Calculated properties

Task: estimate the r²SCAN result for V3ON3 (space group I-4).
Answer: net magnetic moment 0.0 μB/atom

Task: estimate the r²SCAN result for Hf2Au2N (space group P-3m1).
Answer: formation energy -1.0 eV/atom

Task: estimate the HSE result for SrB7C2N4H3 (space group P1).
Answer: calculated band gap 3.4 eV

Task: estimate the r²SCAN result for GaOsO4 (space group C2/m).
Answer: volume 10 Å³/atom

Task: estimate the r²SCAN result for the Ag15Ta14O42(1-11) surface (space group P-1) (remark: perhaps lowered by a distortion).
Answer: surface energy 0.9 J/m2

Q: What does r²SCAN give for YSc2 (space group P6/mmm)?
A: The largest atomic moment is 0.32 μB, the magnetisation is 0.00 T, the size of the spin polarisation at Fermi level is 0.00 % and the lead of parallel spins over the best other order is -23 meV per magnetic atom.

Q: What does r²SCAN give for NbCo (space group Pm-3m)?
A: The formation energy is -0.1 eV/atom.

Task: estimate the r²SCAN+rVV10 result for Sr3BiAs3 (space group P2_13).
Answer: formation energy -1.1 eV/atom

Task: estimate the r²SCANh result for Cs6Ag3Ta2SbTe12 (space group Fddd).
Answer: volume 43 Å³/atom

Task: estimate the r²SCAN result for the Ba3Pd2(02-21) surface (space group R-3).
Answer: surface energy 0.5 J/m2

Q: What does HSE give for MgSc2O4 (space group Fd-3m)?
A: The calculated least direct gap is 5.73 eV.

Q: What does r²SCAN give for NaY3C2 (space group P6_3/mmc)?
A: The formation energy is -0.3 eV/atom.

Q: What does DFT-LDA give for the (312) surface of Sr2LaCu2ZnSi3 (space group Cmcm)?
A: The work function is 3.6 eV.

Task: estimate the HSE result for Y2V2O7 (space group Fd-3m).
Answer: formation energy -3.2 eV/atom

Q: What does r²SCAN give for the Sc3Ti4WRu4Os4(110) surface (space group Fm-3m)?
A: The surface energy is 2.7 J/m2.

Q: What does r²SCAN+rVV10 give for Sr2Nb3Ru8Sn5 (space group I4/mmm)?
A: The density is 8.97 g/cm³, the energy above competing phases is -12 meV/atom, the cohesive energy is 5.71 eV/atom and the states at Fermi level is 0.29 per eV per atom.

Q: What does r²SCAN give for the CaMnPt6Al2(001) surface (space group I4/mmm)?
A: The work function is 2.4 eV.

Task: estimate the DD-r²SCANH with spin-orbit coupling result for BeSn2Si2O7 (space group P-42_1m).
Answer: excess of the least direct gap over the band gap by DD-r2SCANH 0.05 eV

Task: estimate the r²SCAN result for Ta3NbMn4Co8Sb8 (space group R3m).
Answer: volume 17 Å³/atom

Q: What does HSE give for NaHgZn2InTe5 (space group P212121)?
A: The calculated least direct gap is 1.41 eV.

Q: What does r²SCAN+rVV10 give for the Na2Sc5S6(0001) surface (space group R-3m)?
A: The surface energy is 0.4 J/m2.

Q: What does DFT-LDA give for PtPb (space group P63/mmc)?
A: The calculated band gap is 0.0 eV.

Task: estimate the r²SCAN result for the Hf8In4N5(0001) surface (space group P-3m1).
Answer: work function 4.0 eV

Task: estimate the r²SCAN+U result for KCu3Ni3In(P2O7)4 (space group P2).
Answer: formation energy -2.1 eV/atom